Sc5Ru3 [#193] by DFT (r2SCAN) -> reflectivity for light of wavelength 450 nm 59 %, reflectivity for light of wavelength 550 nm 57 %, reflectivity for light of wavelength 633 nm 58 %, reflectivity for light of wavelength 650 nm 58 %
CrGeVO6 [#102] by r2SCAN+U -> average spin moment per Cr atom including induced moments 3 μ_B
Ca2Si [#225] by DFT (r2SCAN) -> nearest-neighbour bond length d(Ca–Si) 3.10 angstrom
RbK3Na2As2 [P3m1] by r2SCAN+rVV10 -> CBM effective mass 0.16 m_e
Ba2GeTe2Se2 [#11] by r2SCAN+rVV10 -> average atomic basin volume of barium from Bader analysis 28.1 Å³, average atomic basin volume of germanium from Bader analysis 16.9 Å³, average atomic basin volume of tellurium from Bader analysis 47.6 Å³, average atomic basin volume of selenium from Bader analysis 34.0 Å³
CrOF [#14] by r2SCAN+U -> average volume per atom 10.4 Å3/atom
MnPd4Ag3 [#139] by DFT (r2SCAN) -> shear modulus 40.4 GPa, Young's modulus 110 GPa, transverse contraction ratio 0.37, density ρ 10.6 g/cm³, bulk modulus B 137 GPa, Ranganathan–Ostoja-Starzewski anisotropy index 3.3
Y3Ag2In9 [#71] by DFT (r2SCAN) -> dNN(In–In) 2.82 angstrom, nearest-neighbour bond length d(Ag–In) 2.88 angstrom, nearest-neighbour bond length d(Y–Ag) 3.28 angstrom, nearest-neighbour bond length d(Y–In) 3.32 angstrom